Computed values

r2SCAN+rVV10 run on bare ruthenium (0001) substrate, band of the wag of CH2 bonded to C and three Ru (mixed with the twist of CH2 bonded to C and three Ru; antisymmetric deformation of CH3 bonded to C; one mode per cell) at the reacting site before the step Et* + H* → C2H6 (earlier: C2H6 dissociates at a bond to H), cell area 1.0 nm² finished: share of the named motion in the band = 44 %
r2SCAN+rVV10 run on Si0.5Ge0.5(100), with OH on each dimer's Si and H on its Ge, on alternate sides of the row, band of the bend of GeH bonded to three Si (mixed with the bend of GeH bonded to two Ge and Si; 2 modes per cell), cell area 1.2 nm² (remark: one random arrangement of the alloy) finished: share of the named motion in the band = 71 %